Simulation summary

We ran RPBE on r²SCAN geometries on Y at an Ni site in a-Ni50Ta50 (average over sites) (remark: the same calculation in r2SCAN missed its lab check; a learned potential made the glass; some hops differ from the host atom's; only 1 site gave a value; sites were chosen for an easy hop of the host's atom) and found that its activation energy of the vacancy hop relative to Ni's own (barrier difference less binding) is -1.75 eV.